Compound, Symmetry, Method, Remark, Alloy formation enthalpy from the P42/nmc parent compounds HfO2 and TiO2 [meV atom⁻¹]
Hf3TiO8, I-42m, PBE, doubtful: it includes the strain energy of another functional's geometry, -33.56
ordered Hf0.25Ti0.75O2, I-42m, PBEsol, doubtful: the cell and its end members may not have kept one structure, -8.674